Computed values

1. SiO2(101) (α-cristobalite, 4.9 single silanols/nm²), band of the bend of OH bonded to Hf and Si (one mode per cell) at the reacting site before the step O-HfCl3* + H2S → O-HfCl2(SH)* + HCl (earlier: HfCl4 binds at O-H and loses Cl as HCl), computational cell 1.6 nm² in area: r²SCAN+rVV10 (remark: such values missed their lab check in r2SCAN+rVV10) harmonic wavenumber 1131 cm-1, harmonic wavenumber with D in place of H 869 cm-1
2. amorphous InGaZnO4 (cooled at 270 K/ps), O atom (bonded to 2 Ga and 1 Zn; 2.84 Å from the defect) at an O vacancy (charge 0; the missing O was bonded to 1 Ga and 2 Zn; nearest metals Ga at 1.5 Å, Zn at 1.7 Å, Zn at 1.9 Å, Ga at 2.7 Å and Ga at 2.7 Å): r2SCAN (remark: not checked against measurements; a learned potential made the glass; includes a lasting rearrangement of the glass; with the core hole its sign may differ) initial-state O 1s binding-energy shift (relative to its element's mean in the defect-free film) -0.06 eV, initial-state O 1s binding-energy shift (relative to the same atom without the defect) 0.23 eV